{"compound": "Al₅As₃Sb₂", "space_group": "R3m, #160", "system": "neutral Al-on-Sb antisite (site 2 of 2), 40-atom cell, chemical potentials of the pure elements", "method": "PET-OMat-S (machine-learned potential)", "formation enthalpy [eV]": 2.02}